Calculated properties

Q: What does r2SCAN on r2SCAN+rVV10 geometries give for an unsupported 3-cation-layer Hf0.5Zr0.5O2 (101) slab cleaved from the monoclinic P21/c phase (Hf planes alternating with Zr planes, no capping or adsorbates) (remark: not checked against measurements; the film left that phase as it relaxed, and what it became depends on the search)?
A: The absolute difference in E_vac between the top and bottom surfaces is 0.11 eV.